First-principles data

Cs2CeI6 (Fm-3m) was studied in GGA-PBEsol, where its computed bandgap equals 0.81 eV.
Within HSE06, a (010) slab of TaPd2 (Immm) (3.8 Å film) is found to have a computed bandgap of 0.00 eV.
Within HSE06, the (100) surface of Pd5Se (C2/m) (11.5 Å film) is found to have a computed bandgap of 0.00 eV.
The (10-11) surface of Ta2Nb5Co6 (R-3m) (12.6 Å film) was studied in r²SCAN, where its computed bandgap equals 0.00 eV.
V2GaC (P63/mmc) was studied in HSE06, where its computed bandgap equals 0.00 eV.
Within N12-SX, ordered HgS0.5Te0.5 (I-42d) is found to have a computed bandgap of 0.00 eV.
Within LDA, a (100) slab of CaMg2Cu4 (I4/mmm) (6.6 Å film) is found to have a computed bandgap of 0.00 eV.
A (100) slab of KNa2CrO4 (I-42m) (5.7 Å film) was studied in HSE06, where its computed bandgap equals 2.58 eV.
Measurements on bulk Nb3S4 (P63/m) find a band gap of 0 eV (a metal, no gap). A nanosheet of Nb3S4 (P-3m1) (2 layers) was studied in HSE06+D3(BJ), where its computed bandgap equals 0.00 eV.
Within PBEsol+D3, a (100) slab of Mg2CdSe2Te (Cmc21) (19.6 Å film) is found to have a computed bandgap of 2.15 eV.
Within BEEF-vdW, ordered Sr0.2Ca0.8S (C2/m) is found to have a computed bandgap of 2.58 eV.
A (11-20) slab of Sc2GeTe (P63/mmc) (4.0 Å film) was studied in HSE06, where its computed bandgap equals 1.07 eV.
Within GGA-PBEsol, a (110) slab of TiPdZnAl (F-43m) (10.9 Å film) is found to have a computed bandgap of 0.00 eV.
The (010) surface of AcLaS4 (Cm) (5.2 Å film) was studied in v2-sregTM, where its computed bandgap equals 2.64 eV.
Within HSEsol, FeRh5Ga4 (P4/mmm) is found to have a computed bandgap of 0.00 eV.
A (110) slab of Zr8N3O2 (C2/m) (16.5 Å film) was studied in HISS, where its computed bandgap equals 0.00 eV.